Calculated properties

Crystal, Space group, System, Functional, Remark, Result
α-cristobalite SiO2(101) slab with single (Q3) silanols at a coverage of 4.9 nm⁻², -, "Mo atom (in Cl2H2MoO2; bonded to 2 O and 2 Cl, and to O of the surface) of the adsorbed product of the step O-MoCl3(OH)* + H2O → O-MoCl2(OH)2* + HCl (earlier: MoCl5 binds at O-H and loses Cl as HCl, then H2O replaces the grafted group's Cl with OH, releasing HCl), adsorption density 0.61 nm⁻²", r2SCAN ΔSCF on r2SCAN+rVV10 geometries, not checked against measurements; the product may have lower forms; about the mean of a spin-split line; functionals disagree widely; less sure for a transition metal in a compound, core-level Mo 3d5/2 binding-energy shift (relative to Mo bonded to 6 C in gaseous hexacarbonylmolybdenum) 3.63 eV; initial-state part of the Mo 3d5/2 shift (relative to Mo bonded to 6 C in gaseous hexacarbonylmolybdenum) 3.88 eV; final-state (screening) part of the Mo 3d5/2 shift (relative to Mo bonded to 6 C in gaseous hexacarbonylmolybdenum) -0.25 eV
Ge–O bond cleavage in Ge(OH)3-OSiH3 (a cluster model of SiGe oxide) by aqueous OH⁻, -, "3 additional explicit water molecules, 1 M etchant, associative mechanism", LC-ωPBE-D3(BJ)/SMD//B3LYP-D4, this method missed its lab check, "ΔGRC relative to isolated reactants (T = 25 °C) 1.2 kJ mol⁻¹; first transition-state free energy with respect to infinitely separated reactants (germanium–oxygen bond formation and hydrogen transfer, 25 °C) 30.4 kJ mol⁻¹; ΔG(separated reactants → intermediate adduct) at 25 °C -16.6 kJ mol⁻¹; G_rel(TS2) at 25 °C (Ge–O bond rupture, isolated reactants = 0) 10.6 kJ mol⁻¹; Gibbs free energy change from the separated reactants to the product complex at 25 °C -9.3 kJ mol⁻¹"
otherwise H-covered 4H-SiC(000-1) with bilayer steps, -, "reaction SiHCl3(g) → SiCl3* + H* (dissociative adsorption; SiCl3 goes to the C atom and H to the Si atom) at an atom of a step's edge and a top atom bonded to it (bare Si and bare C), 2.62 nm² cell", transition-state theory on ωB97M-V//r2SCAN+rVV10, r2SCAN+rVV10 missed its lab check on barriers, "log rate (base 10, s⁻¹ per free site) with the gas at 1 Torr as the initial state, at 1100 °C 2.4; log rate (base 10, s⁻¹ per free site) with the gas at 1 Torr as the initial state, at 1350 °C 2.3; log rate (base 10, s⁻¹ per free site) with the gas at 1 Torr as the initial state, at 1600 °C 2.3; base-10 logarithm of the rate constant (s⁻¹) at 1100 °C, with the adsorbed state as the initial state 11.1; base-10 logarithm of the rate constant (s⁻¹) at 1350 °C, with the adsorbed state as the initial state 11.3; base-10 logarithm of the rate constant (s⁻¹) at 1600 °C, with the adsorbed state as the initial state 11.4"
an extra Ir atom in amorphous W2N, -, "relaxed from the largest voids, mean over sites", PBEsol on r2SCAN geometries, the same calculation in r2SCAN missed its lab check; a learned potential made the glass; the glass settled further at some sites; single hops understate the barrier to diffusion, lowest single-hop migration barrier 1.65 eV; E_sol at the TS of the minimum-barrier hop (vs. bulk Ir) 1.71 eV
bare ruthenium(0001), -, "reaction [C5H14NSi]* + CoCp(CO)2 → C5H5* + [C5H14NSi]Co(CO)2* (CoCp(CO)2 = dicarbonyl(cyclopentadienyl)cobalt) at a full inhibitor layer of (dimethylamino)trimethylsilane (bound by SiMe3(NMe2) → SiC5H14N* + ½ H2; 1.9 per nm²), lateral cell area: 1.57 nm²", optB88-vdW//r2SCAN+rVV10, "not checked against measurements; from a constrained structure, not a true saddle", energy of the transition state with respect to the separated reactants 1.82 eV; activation energy Ea referenced to the adsorbed state 2.31 eV
wurtzite Al0.67Sc0.33N with germanium substituted on 18.8% of cation sites and a compensating cation-vacancy concentration of 6.25% of cation sites, -, "0 GPa, one Al20Sc16Ge9N48 quasirandom supercell, lowest of the unconstrained ferroelectric switching paths found, 48 formula units", DFT (PBEsol), not checked against measurements, activation barrier for ferroelectric switching 48.4 meV per formula unit
a free-standing (011) film of 8 cation layers cut from polar orthorhombic (Pca21) ZrO2, -, "polar axis c, with 1 × (F⁻ added on the positive face and H⁺ added on the negative face) per 38 Å² cell", HSE06 on r2SCAN+rVV10 geometries, this method missed its lab check; sensitive to the arrangement of H; the k-mesh can miss a band edge, ionization energy (IE) from the bulk VBM at the face with positive polarization charge 9.34 eV; depth of the bulk valence band maximum below the vacuum level of the negative polar face 6.77 eV
"GaN:P (wurtzite, 4.17% of anion sites substituted)", -, "single-domain configuration, supercell of Ga48P2N46, σij = 0 for all components", r2SCAN+rVV10, not checked against measurements, "piezoelectric coefficient e33 0.76 C/m²; piezoelectric coefficient e31 -0.40 C/m²; piezoelectric coefficient e15 -0.28 C/m²; effective thin-film piezoelectric coefficient e31,f -0.58 C/m²"
a single Nb adatom on two layers of pseudomorphic Nb on W(110), -, -, transition-state theory on PBEsol with r2SCAN+rVV10's prefactor, not checked against measurements; functionals disagree on its spin; the added element's arrangement is assumed, "surface-diffusion hop rate per path, lowest-barrier direction, 25 °C 3.8e+09 s⁻¹; surface-diffusion hop rate per path, lowest-barrier direction, 100 °C 1.3e+10 s⁻¹; surface-diffusion hop rate per path, lowest-barrier direction, 250 °C 5.2e+10 s⁻¹"
the gas-phase dissociation OSiMe3 → Si(O)Me2 + CH3, -, parent molecule: trimethylsiloxyl radical, CCSD(T)//ωB97X-D3(BJ), not checked against measurements, BDE(0 K) 1.01 eV
reaction NiCl2* + Si* → NiCl* + SiCl* on Si-terminated NiSi2(111), -, -, rev-vdW-DF2, "this method missed its lab check; the path may rise further; the barrier may be too low, as DFT didn't follow the whole path; a lower minimum lies just before the saddle; only an estimate, as no saddle converged", transition-state energy relative to the separately adsorbed reactants 0.16 eV
amorphous Ga2O3, -, "O atom (bonded to 3 Ga; 3.08 Å from the defect) (the highest in coupling of 3 such) at an O vacancy (charge 0; the missing O was bonded to 3 Ga; nearest metals Ga at 1.3 Å, Ga at 1.8 Å, Ga at 1.9 Å, Ga at 3.2 Å and Ga at 3.4 Å)", r2SCAN meta-GGA, such values missed their lab check; a learned potential made the glass; includes a lasting rearrangement of the glass, electric quadrupole coupling constant C_Q of the O-17 nucleus 6.52 MHz; ηQ 0.31
overlayer of Cl atoms on the mixed Mo/Si termination of tetragonal MoSi2(110), -, simulation cell of 1.25 nm² in the surface plane, rev-vdW-DF2, at best metastable in rev-vdW-DF2, "work function at a coverage of 12.8 per nm² 5.70 eV; adsorbate Bader charge, averaged over the adlayer, at 12.8 adsorbates/nm² -0.56 e"
wurtzite GaN with Sc on 29.2% of the cation sites, -, "stress-free, one quasi-random Ga34Sc14N48 cell", r2SCAN+rVV10, -, "mean in-plane Born effective charge of Ga (plane normal to c) 2.70 e; Z*33(Ga), mean, with axis 3 along c 2.79 e; mean in-plane Born effective charge of Sc (plane normal to c) 3.03 e; Z*33(Sc), mean, with axis 3 along c 3.29 e; mean in-plane Born effective charge of N (plane normal to c) -2.80 e; Z*33(N), mean, with axis 3 along c -2.94 e"
LaGaBi2 intermetallic, P6/mmm, crystal structure from r2SCAN, r2SCAN + Boltzmann transport with a constant mean free path, "this method missed its lab check; without dispersion, so weakly bound layers or chains may lie too far apart; a component's sign depends on the scattering that is assumed; the bands' parts of the mean Hall coefficient nearly cancel, so unequal scattering could change even its sign; so anisotropic that a polycrystal's value can lie far from the mean", "ordinary Hall effect (OHE) coefficient in a weak a-axis magnetic field at 295 K (negative for electrons) 1.99 ×10⁻¹⁰ m³/C; RH (ordinary, B → 0, B ∥ c, T = 295 K, negative if electron-like) 25.9 ×10⁻¹⁰ m³/C; directional mean of the ordinary Hall coefficient for ωcτ ≪ 1 at 295 K (RH < 0 for electrons) 9.95 ×10⁻¹⁰ m³/C"
a free-standing (101) film of 6 cation layers cut from rutile (P42/mnm) TiO2, -, "2×1 cell, with 1 H2O taken up on each face per 50 Å² cell", r2SCAN+rVV10, not checked against measurements; sensitive to the arrangement of H, "absolute difference in E_vac between the top and bottom surfaces 0.01 eV; ionization potential change ΔI compared with the bare slab (bulk valence band top to vacuum level, both faces averaged) -0.46 eV"
CH3NCCH2 on Si-terminated CoSi2(111), -, -, rev-vdW-DF2, this method missed its lab check, "energy of adsorption (negative = exothermic) -2.37 eV; reaction energy to form it from the gases CH4, NH3 and H2 2.74 eV"
TiCl3 adsorbed on Si-terminated C54-TiSi2(111) precovered with 13.2 Si per nm², -, 1.36 nm² cell, rev-vdW-DF2, the search may have missed a lower arrangement of the layer, "d(Ti_ads–Si_surf), shortest 2.69 angstrom; longest Ti-Cl bond length in the adsorbate 2.25 angstrom"
gas-phase dissociation BH(NMe3) → BH + NMe3, -, -, B2GP-PLYP-D3(BJ)//ωB97X-D3(BJ), not checked against measurements; a ground state's spin is unsure, BDE(0 K) 1.07 eV
ZnS (zinc sulfide), F-43m, "(110) antiphase boundary, electron-doped to 10×10²⁰ free carriers/cm³, after lateral sliding from ideal registry", HSE06 on r2SCAN geometries, not checked against measurements; the cell has little or no gap, fault energy per unit area 939 mJ/m²
gaseous Rh(EtCp)⁻, -, anion of: (ethylcyclopentadienyl)rhodium, ωB97M-V//ωB97X-D3(BJ), -, spin multiplicity of the ground state 4
"pristine NiSi(010) in the Pnma setting, where b is the smallest lattice parameter", -, "HfCl4 adsorbed on a full inhibitor layer of butanethiol (bound by BuSH → C4H9S* + H*; 4.4 per nm²), lateral cell area: 1.13 nm²", transition-state theory on optB88-vdW//r2SCAN+rVV10, not checked against measurements; the slab has a lower form; with estimated vibrations, "Arrhenius Ea for molecular desorption at 250 °C 0.69 eV; log10[k_des,mol (s⁻¹)] at 150 °C 8.3; log10[k_des,mol (s⁻¹)] at 250 °C 9.9; log10[k_des,mol (s⁻¹)] at 350 °C 10.9"
"atomic Cl adsorbed on Si(111), with one OH on each top Si atom", -, coverage 0.87 per nm², rev-vdW-DF2//r2SCAN+rVV10, "not checked against measurements; a self-trapped state could be lower; the gap nearly closes, so it's sensitive to the cell and method; an idealized termination", "adsorption energy, defined as E(adsorbate/surface) − E(surface) − E(free adsorbate) -2.46 eV; Ead referenced to 0.5 Cl2 -1.05 eV"
isolated neutral B–C atom pair, -, "lowest state found, E(AB) − E(A) − E(B)", scalar-relativistic Hartree-Fock, not checked against measurements, E_int at R = 0.25 Å 508.7 eV; E_int at R = 0.3 Å 339.4 eV; E_int at R = 0.35 Å 236.2 eV; E_int at R = 0.4 Å 170.8 eV; E_int at R = 0.45 Å 127.8 eV; E_int at R = 0.5 Å 98.32 eV